rutile TiO2 with 1 Ti replaced by Sn in a supercell of 8 formula units, (001) film at 0% biaxial strain, space group C2/m, the ideal rutile cell's axes a ≤ b, single domain at 0 K and fixed strain by r2SCAN+rVV10 with PBEsol's Born charges and ε∞ (remark: this method missed its lab check; undoped rutile TiO2 comes out much too soft) => lowest principal static permittivity 177, middle principal static permittivity 223, highest principal static permittivity 371